Compound  Space group  System  Functional  Remark  E_surf [J m⁻²]
YNbO₄ (001)  P2₁  film 5.3 angstroms in thickness  GGA-PBE  doubtful: it includes the strain energy of another functional's geometry  1.7